DFT-PBEsol run on VTiSi (R3m), 6 GPa finished: volume = 15 Å³/atom
DFT-PBEsol run on Na6GeO (P-6m2) finished: volume = 22 Å³/atom